Calculations on tetragonal ordered Mg<sub>0.25</sub>Cd<sub>0.5</sub>Zn<sub>0.25</sub>Te [I-4] with HSE06, on the structure from r²SCAN yield a high-frequency dielectric constant (HSE06) of 6.53. With HSE06, on the structure from r²SCANh, we obtain for monoclinic MgZn<sub>2</sub>Se<sub>3</sub> [Cc] a high-frequency dielectric constant (HSE06) of 5.37.